* amorphous multicomponent oxide with In, Ga and Zn cations in a mole ratio of 4:2:3, In atom (bonded to 5 O at 2.04 to 2.20 Å), sample 1, generated by quenching, no defect introduced: r2SCAN with semicore states (remark: such values missed their lab check, which had only other elements; a learned potential made the glass) C_Q(¹¹⁵In) -133 MHz